DFT results

crystal & case & theory & remark & stable charge across the gap of amorphous InGaZnO4 [e] \\
\hline
Sn replacing Ga near the amorphous SiO$_{2}$/amorphous InGaZnO$_{4}$ interface (structural model 2) & within non-crystalline InGaZnO$_{4}$, 6.3 Å from interface no. 1 & r2SCAN & one site in one model; shallow levels aren't counted & 1 \\